| crystal | case | functional | remark | result |
|---|---|---|---|---|
| Al on the Co site at the coincidence interface between B20 CoSi(001) and O-terminated α-quartz SiO2(0001) | substituting for Co on the interface plane, one solute atom per 1.54 nm², matched at 8:7 surface cells, rotated by 0°, SiO2 strained by 2.9% and 1.8% | r2SCAN | not checked against measurements; an idealized interface, with no sites tried inside the SiO2; the partner has distorted; the host has moments that may be an artifact; the interface was relaxed in a higher electronic state; the solute relaxes over 1 Å off that site | segregation energy from a substitutional site in bulk CoSi (negative if bound) -2.23 eV |
| Co in place of Si at the CoSi(001) (B20) / TiN(111) (N-terminated) coincidence interface | one antisite atom per 1.15 nm², matched at 6:15 surface cells, rotated by 0°, TiN strained by 1.5% and -2.4% | RPBE | not checked against measurements; an idealized interface, with no sites tried inside the TiN; the host has moments that may be an artifact; the interface was relaxed in a higher electronic state | segregation energy from a substitutional site in bulk CoSi (negative if bound) (most stable site) -0.88 eV |